First-principles data

Q: What does GGA-PBE give for Na3Ag2Cl5 (space group #12) (remark: doubtful)?
A: The hole eff. mass (directional harmonic avg.) is 2.453 m₀.

Q: What does vdW-DF-cx give for ordered ScI1.5Br1.5 (space group #146)?
A: The hole eff. mass (directional harmonic avg.) is 0.642 m₀.

Task: estimate the GGA-PBE result for Mg2HfGeO6 (space group #146) (+1.5% biaxial strain parallel to (0001)) (remark: doubtful).
Answer: hole eff. mass (directional harmonic avg.) 1.128 m₀

Q: What does LDA give for ordered In0.5Ga0.5P (space group #115) (in the InAlP2 lattice)?
A: The hole eff. mass (directional harmonic avg.) is 0.156 m₀.